| compound | symmetry | case | functional | result |
|---|---|---|---|---|
| In2Sc3YN6 | P3m1, No. 156 | neutral scandium antisite on the indium site (Sc_In) (site 1 of 2), pure-element reservoirs, 48-atom supercell | r2SCAN+D3(BJ) | E_form -4.31 eV |
| Ba2SbSnP | P2_1/m, No. 11 | (010) surface, 4.6 Å slab | DFT (LDA) | electron affinity 3.52 eV |